First-principles data

| crystal | symmetry | functional | formation energy [eV/atom] |
|---|---|---|---|
| CaTc2F11 | I4/mcm | r²SCAN | -2.75 |
| C7H16N6O3 | P-1 | r2SCAN+rVV10 | -0.33 |